Computed values

Ti(HN(CH₃)₂)(NH₂) adsorbate on the (N,Ti)-terminated TiN(100) slab by rev-vdW-DF2 -> shortest bond from adsorbate Ti to surface N 1.89 Å, shortest bond from adsorbate Ti to surface Ti 2.80 Å, shortest bond from adsorbate N to surface Ti 2.25 Å, longest Ti-N bond length within the adsorbate 2.23 Å, C-N bond length within the adsorbate 1.48 Å